First-principles data

hydroxylated monoclinic ZrO2(-111), with 4.5 bridging OH per nm², reaction [C4H9S]* + MoCl5 → Cl* + [C4H9S]MoCl4 at a full inhibitor layer of butanethiol (bound by BuSH + OH* → C4H9S* + H2O; 3.0 per nm²), less one molecule per cell,, 1.33 nm² cell, gas at 10 Pa by transition-state theory on rev-vdW-DF2//r2SCAN+rVV10 (remark: not checked against measurements; in the adsorbed product the ligand only bridges to the surface; no saddle was found; the products lie above the transition state; with estimated vibrations) → base-10 logarithm of the per-site net rate in s⁻¹ at 250 °C, assuming no competing reactions 3.9, base-10 logarithm of the per-site net rate in s⁻¹ at 400 °C, assuming no competing reactions 4.1, base-10 logarithm of the per-site net rate in s⁻¹ at 550 °C, assuming no competing reactions 4.0
dehydrated amorphous SiO₂ surface exposing strained silicon atoms and bearing 1.4 free OH groups per square nanometer, surface Si atom (bonded to 3 O, and to Co of the adsorbate; 1.1 Å below the adsorbate-free surface's top heavy atom) beside reacted CoCp(CO)2 (inserted into a surface Si-O bond), at a coverage of 0.69/nm² by r2SCAN ΔSCF on r2SCAN+rVV10 geometries (remark: its lab check passed, but had no case like this; one small patch, and a learned potential made the glass; the surface is metastable, as it has a lower form; other products may be lower) → Si 2p3/2 binding energy (referenced to the vacuum level of the adsorbate-free surface, calibrated to one measured line) 107.88 eV, XPS chemical shift of Si 2p3/2 from the substrate component -0.93 eV, initial-state term of ΔE_B(Si 2p3/2) relative to the substrate line -0.13 eV, final-state contribution to the Si 2p3/2 core-level shift relative to the substrate peak -0.80 eV
gas-phase ion-pair formation e⁻ + Sn(nBu)Cl2 → SnCl2⁻ + nBu⁺ (rearranged) + e⁻ by r2SCAN-D4//ωB97X-D3(BJ) (remark: not checked against measurements) → minimum energy thermochemically required for the reaction at 0 K 6.28 eV
elementary step (CH₃)₃CNH* + * → (CH₃)₃CN* + H* on Mo(111) by rev-vdW-DF2 (remark: not checked against measurements) → Δ_rE for separately adsorbed species -0.16 eV
gas-phase reaction CH3CH2SH + SiCl(OSiH3)3 → HCl + Si(OSiH3)3(SCH2CH3), second reactant: a molecular model of a chloride; surface modeled: silica by transition-state theory with Eckart tunneling on r2SCAN-D4//ωB97X-D3(BJ) (remark: not checked against measurements) → log₁₀ of the second-order rate constant (cm³ molecule⁻¹ s⁻¹) in the infinite-pressure limit at 100 °C -31.3, log₁₀ of the second-order rate constant (cm³ molecule⁻¹ s⁻¹) in the infinite-pressure limit at 200 °C -28.3, log₁₀ of the second-order rate constant (cm³ molecule⁻¹ s⁻¹) in the infinite-pressure limit at 300 °C -26.3, log₁₀ of the second-order rate constant (cm³ molecule⁻¹ s⁻¹) in the infinite-pressure limit at 400 °C -24.8
transformation of HF plus SiF₂(OH)₂ into H₂O plus SiF₃(OH) under aqueous conditions, non-ionized species at 1 mol·L⁻¹ in pure water, solvent not modeled explicitly by LC-ωPBE-D3(BJ)/SMD//B3LYP-D4 (remark: checked against only a few measurements; the continuum hydrates HF too weakly) → Gibbs free energy of reaction at 25 °C -18.0 kJ/mol
iron on gallium's site with extra hydrogen near the interface of amorphous SiO₂ on amorphous InGaZnO₄, model 2, 4.1 Å into the a-InGaZnO₄ from interface 1 by DFT-r2SCAN (remark: one site in one model; not checked against measurements) → detachment energy of hydrogen as a free atom, with the charge state staying at +1 4.09 eV, dissociation energy for release of a free H atom, E_F at midgap of a-InGaZnO₄ 3.87 eV, energy gain on capture of a free H atom (positive if bound), Fermi level at the a-InGaZnO₄ conduction band minimum 3.12 eV
low-density amorphous structure of InGaZnO₄ at 4.75 grams per cubic centimetre, metal atom (of those within 4 Å) whose 1s level changes most at interstitial H (charge +1) by r2SCAN ΔSCF (remark: not checked against measurements; a learned potential made the glass; without the cell's charged background, about 0.2 eV higher per unit of positive charge; some sites include a lasting rearrangement of the glass) → mean Ga 2p core-level binding-energy shift over 10 Ga sites (relative to the Ga mean in the defect-free film) 0.28 eV, Ga 2p BE shift vs. the defect-free film's Ga mean (lowest of 10 Ga sites) -0.32 eV, highest Ga 2p core-level shift among 10 Ga sites, relative to the mean Ga 2p binding energy of the defect-free film 0.96 eV, mean In 3d core-level binding-energy shift over 11 In sites (relative to the In mean in the defect-free film) 0.35 eV, In 3d BE shift vs. the defect-free film's In mean (lowest of 11 In sites) 0.04 eV, highest In 3d core-level shift among 11 In sites, relative to the mean In 3d binding energy of the defect-free film 0.71 eV
ZB gallium arsenide, N interstitial, charge 0, spin 1/2, about C2v symmetry, nucleus: Ga with 4 As at 2.41 to 2.44 Å, 2.41 Å from the atom with the most spin, mean of 2 alike by DFT-HSE06 (remark: the isotropic part lacks core polarization) → ⁶⁹Ga isotropic hyperfine coupling -46.8 MHz, dipolar hyperfine coupling T(⁶⁹Ga) (A∥ = A_iso + 2T) -2.60 MHz
Pt_2 adsorbed on pristine β-Si₃N₄(0001), most favorable lying-down configuration by r2SCAN+rVV10 (remark: the surface is metastable, as it has a lower form) → min. d(Pt–Pt), intracluster 2.58 Å, distance to the nearest surface N atom 1.97 Å, net Bader charge of the cluster -0.38 e, net Hirshfeld spin moment of the cluster 0.0 μB, adhesion energy relative to the free cluster frozen in its supported geometry (positive = bound) 8.53 eV
H-covered Si(001)-2×1 with unrebonded SB steps, reaction Si2H6(g) + H* → SiH3* + SiH4(g) (exchange with a surface group; the molecule's Si atom gives one of its own H atoms to the leaving group, and takes the surface's) at a surface Si atom at a step's edge, 4.73 nm² cell by transition-state theory on r2SCAN+rVV10 (remark: not checked against measurements) → log10 of the reaction rate per free site in s⁻¹ from the gas at 1 Torr and 400 °C -8.9, log10 of the reaction rate per free site in s⁻¹ from the gas at 1 Torr and 600 °C -6.3, log10 of the reaction rate per free site in s⁻¹ from the gas at 1 Torr and 800 °C -4.6, log10 of the reaction rate per free site in s⁻¹ from the gas at 1 Torr and 1000 °C -3.4, log10 of the surface reaction rate constant in s⁻¹, starting from the adsorbed state, at 400 °C -0.8, log10 of the surface reaction rate constant in s⁻¹, starting from the adsorbed state, at 600 °C 2.1
amorphous phase of In-Ga-Zn-O with 5:1:3 cation stoichiometry, O atom (of those within 4 Å) whose 1s level changes most at an O vacancy holding one H (charge +1) by HSE06 on r2SCAN geometries (remark: such values missed their lab check; a learned potential made the glass; some sites aren't minima in HSE06; some sites include a lasting rearrangement of the glass) → ¹⁷O C_Q magnitude (mean of 12 sites) 3.24 MHz, lowest absolute value of C_Q(¹⁷O) across 12 sites 1.29 MHz, maximum magnitude of the ¹⁷O quadrupolar coupling constant C_Q over 12 sites 5.35 MHz, 1σ scatter of absolute ¹⁷O C_Q values over 12 sites 1.34 MHz, size of the quadrupole coupling C_Q of ¹⁷O (mean over the 3 sites where it's bonded to 2 In, 1 Ga and 1 Zn) 2.57 MHz, ¹⁷O NMR quadrupolar coupling magnitude abs(C_Q), averaged over the 3 sites with 3 O–In and 1 O–Zn bonds each 1.99 MHz
the gas-phase dissociation Cu(acac)(CO)⁺ → Cu(acac)⁺ + CO, acac: acetylacetonato by ωB97M-V//ωB97X-D3(BJ) (remark: not checked against measurements; the double hybrid and the other functionals disagree) → E_diss at 0 K 1.28 eV
orthorhombic HfO₂ (hafnium oxide) (Pca2₁, no. 29), As interstitial by DFT-HSE06 (remark: a lower state may be missing; not converged with the cell's size; an unsure finite-size correction; the host's gap may be too narrow; this method missed its lab check) → ε(5+/3+) − E_v 1.94 eV, E_c − ε(5+/3+) 4.13 eV
Mo(NH₂)(OH)* decomposition to Mo(NH)(OH)* + H* over Mo/N-terminated β-Mo₂N(001) by RPBE//rev-vdW-DF2 (remark: this method puts whole depositions too far uphill; the program warned about an electronic state) → Δ_rE for separately adsorbed species -0.08 eV
clean Ag(111) surface, removal of one surface atom as Ag(g), surface unit cell of 0.86 nm² by rev-vdW-DF2//r2SCAN+rVV10 (remark: not checked against measurements; an upper bound) → E_rem, lowest value among the sites found, any ligands sourced from the surface 3.41 eV
the reaction Ru(chd)(CO)3* + O* → Ru(chd)(CO)2* + CO2* on Ru(0001) precovered with 7.5 O per nm², 1.59 nm² cell, chd: 1,3-cyclohexadiene by optB88-vdW//rev-vdW-DF2 (remark: the same calculation in rev-vdW-DF2 missed its lab check on clean surfaces' barriers; the barrier may be too low, as DFT didn't follow the whole path; DFT didn't follow the whole path) → activation energy relative to the separately adsorbed reactants 2.03 eV
an adlayer of SiH3 on Si-terminated tetragonal WSi2(112), 1.24 nm² cell by optB88-vdW//rev-vdW-DF2 (remark: not checked against measurements; the surface itself rearranges) → E_form per adsorbate (mean, 8.0 nm⁻², reference states SiH₄(g), H₂(g)) -0.35 eV
clean (110) surface of RuAl, C atom (bonded to 3 H and N) of intact adsorbed MeNH2, at a coverage of 1.00/nm² by r2SCAN ΔSCF on r2SCAN+rVV10 geometries (remark: not checked against measurements) → core-level C 1s binding-energy shift (relative to C bonded to 3 H and N in gaseous MeNH2, after adding the adsorbate-free surface's work function) -0.85 eV, initial-state part of the C 1s shift (relative to C bonded to 3 H and N in gaseous MeNH2, after adding the adsorbate-free surface's work function) 1.54 eV, final-state (screening) part of the C 1s shift (relative to C bonded to 3 H and N in gaseous MeNH2, after adding the adsorbate-free surface's work function) -2.39 eV
N at the Σ3 (112)[1-10] symmetric tilt grain boundary in bcc W, one solute atom per 0.74 nm² by DFT-r2SCAN (remark: not checked against measurements) → segregation energy of the interstitial solute to the free surface, referenced to an interstitial site in bulk W, most favourable site on either fracture surface (negative favours segregation) -3.05 eV
gas-phase protolysis NiCp2 + N2H4 → Ni(NH2NH)Cp + CpH by PBE0-D3(BJ)//ωB97X-D3(BJ) (remark: the same calculation in ωB97M-V missed its lab check on activation energies) → TS enthalpy relative to isolated reactants (triplet surface, T = 298 K) 120.7 kJ/mol
thermal ALD of Rh on Rh(111) from Rh(CH2CHCHCH2)Cp, then O3, then H2, doses: 10 Pa for 2 s then 100 Pa for 10 s then 100 Pa for 10 s, with 5 s purges by a mean-field microkinetic model on optB88-vdW//rev-vdW-DF2 (worse than guessing on published processes) (remark: this model missed its lab check; the precursor already loosens a ligand as it lands; the model has no sink for the precursor's carbon, so any that stays limits growth) → lower limit of the ALD temperature window (scanned from 50 to 400 °C) 150 °C
an adlayer of NH2 on Ir(211), 1.09 nm² cell by r2SCAN+rVV10//rev-vdW-DF2 (remark: at best metastable in rev-vdW-DF2; lies above a mixture of thinner and denser layers in rev-vdW-DF2) → E_form per adsorbate (mean, 16.4 nm⁻², reference states NH₃(g), H₂(g)) 0.34 eV
w-aluminum nitride, Pb at the Al position, charge state +1, free-carrier scattering neglected, defect concentration 1 × 10²⁰ cm⁻³ by HSE06 (partly with r2SCAN force constants) + T-matrix and Boltzmann transport (remark: the same calculation in r2SCAN missed its lab check on dopants that give free carriers; the defect's scattering is probably a little low; from a small supercell, whose images affect the defect strongly) → mean phonon-defect scattering rate τ⁻¹ at a frequency of 2 THz 18 ns⁻¹, mean phonon-defect scattering rate τ⁻¹ at a frequency of 3 THz 850 ns⁻¹, mean phonon-defect scattering rate τ⁻¹ at a frequency of 4 THz 170 ns⁻¹, mean phonon-defect scattering rate τ⁻¹ at a frequency of 6 THz 63 ns⁻¹, mean phonon-defect scattering rate τ⁻¹ at a frequency of 8 THz 81 ns⁻¹, mean phonon-defect scattering rate τ⁻¹ at a frequency of 12 THz 83 ns⁻¹